Calculated properties

hydroxylated anatase TiO2(001), with 4.7 terminal OH per nm², Si atom (in Cl5Si2; bonded to 3 Cl and Si) of the adsorbed product of the step O-H* + Si2Cl6 → O-Si(SiCl3)Cl2* + HCl (SiCl3 = trichlorosilyl), coverage 0.78 per nm² by r2SCAN on r2SCAN+rVV10 geometries (remark: the real surface's full reconstruction is left out; the product may have lower forms) -> Bader charge on Si in the ground state 2.12 e, Bader charge on Si in the core-hole state, including the charge of the hole 1.37 e, adsorbate's uptake of Bader electrons in response to core ionisation (overstates the charge transfer) 0.10
clean Si(100)-p(2×2) surface with asymmetric dimers, Si atom (in Cl3Si; bonded to 3 Cl, and to Si of the surface) of the adsorbed product of the step SiCl3* → SiCl2* + Cl* (earlier: Si2Cl6 dissociates at its bond to SiCl3; SiCl3 = trichlorosilyl), θ = 0.85 nm⁻² by r2SCAN on r2SCAN+rVV10 geometries (remark: the product may have lower forms) -> Bader charge on Si in the ground state 1.94 e, Bader charge on Si in the core-hole state, including the charge of the hole 1.32 e, adsorbate's uptake of Bader electrons in response to core ionisation (overstates the charge transfer) 0.59
α-cristobalite SiO₂(101) surface with 4.9 single silanol groups per nm², Si atom (in C8H23OSb2Si2; bonded to 3 C and Sb; one of 2 alike) of the adsorbed product of the step O-Sb(OEt)2* + Sb(SiMe3)3 → O-Sb(OEt)(Sb(SiMe3)2)* + SiMe3(OEt) (earlier: Sb(OEt)3 binds at O-H and loses OEt as EtOH), θ = 0.61 nm⁻² by r2SCAN on r2SCAN+rVV10 geometries (remark: the product may have lower forms; less sure, as electrons probably drifted into a level that the hole pulls down) -> Bader charge on Si in the core-hole state, including the charge of the hole 1.22 e, adsorbate's uptake of Bader electrons in response to core ionisation (overstates the charge transfer) 0.08
pristine β-Si₃N₄(0001), surface Si atom (bonded to 3 N, and to As of the adsorbate; 0.3 Å below the adsorbate-free surface's top heavy atom) beside reacted AsH3 (split into AsH (on N and Si), H (on Si) and H (on N)), θ = 0.67 nm⁻² by r2SCAN on r2SCAN+rVV10 geometries (remark: the surface is metastable, as it has a lower form; other products may be lower) -> Bader charge on Si in the ground state 2.68 e, Bader charge on Si in the core-hole state, including the charge of the hole 2.19 e
p(2×2) asymmetric-dimer phase of clean Si₀.₅Ge₀.₅(100), surface Si atom (bonded to Si and 2 Ge, and to O of the adsorbate; 0.6 Å below the adsorbate-free surface's top heavy atom) beside reacted AlMe2(OiPr) (split into C4H10AlO (on Ge and Si) and CH3 (on Si)), θ = 0.82 nm⁻² by r2SCAN on r2SCAN+rVV10 geometries (remark: one random arrangement of the alloy; other products may be lower) -> Bader charge on Si in the ground state 0.61 e, Bader charge on Si in the core-hole state, including the charge of the hole -0.08 e
bare Ir(111), Si atom (bonded to 2 C and 2 Cl) of intact adsorbed SiMe2Cl2, coverage 0.98 per nm² by r2SCAN on r2SCAN+rVV10 geometries (remark: at best metastable, as a reacted form is lower) -> Bader charge on Si in the ground state 2.80 e, Bader charge on Si in the core-hole state, including the charge of the hole 1.89 e, adsorbate's uptake of Bader electrons in response to core ionisation (overstates the charge transfer) 0.45
4H-silicon carbide, Ga_Si–Ga_Si pair, 4H polytype, 0 charge state, Si site with 4 C neighbors at 1.89–1.90 Å by r²SCAN (remark: the ground state's spin is unsure) -> Bader charge of one Si atom 4.0 Å from the defect center 2.77 e, average net Bader charge of 2 silicon atoms at a distance of 4.1 Å from the defect centre 2.77 e, Bader charge of one Si atom 4.6 Å from the defect center 2.76 e